GGA-PBEsol predicts that Mn hopping between interstitial positions in theta-Al<sub>2</sub>O<sub>3</sub> (path: the lowest for long-range travel along one line, charge +2) (remark: the supercell may bias an open shell's anisotropy; not checked against measurements) has a slope of migration energy vs. tensile biaxial strain in the (001) plane of -82 meV/% and a strain derivative of the migration barrier for uniaxial stress along [100] (tensile strain positive) of -7 meV/%.